First-principles data

formula; symmetry; theory; remark; average electron effective mass [m_e]
CdSn2O5; Cmcm; DFT-LDA; -; 0.17
La2TeSeH2; P-6m2; r2SCAN meta-GGA; -; 0.35
CsLaPbF6; P3; TASK; doubtful; 7.14
ordered CdAs0.5P1.5; C2; r2SCAN meta-GGA; -; 0.29